Simulation summary

Task: estimate the r2SCAN+rVV10 result for InSiS3 (P-31m).
Answer: formation energy -0.74 eV per atom

Q: What does HSE give for orthorhombic indium(II) sulfide?
A: The theoretical band gap is 1.82 eV.
As measured, it has a band gap of 2.07 eV (β, orthorhombic, indirect).